## Ga3Co4Cr (P4/mmm), at 12 GPa
PET-OMat-S (machine-learned potential) results
volume: 11.2 Å³ per atom

## Sc2BiS (R-3m)
MACE-MPA-0 (machine-learned potential) results
volume: 21.9 Å³ per atom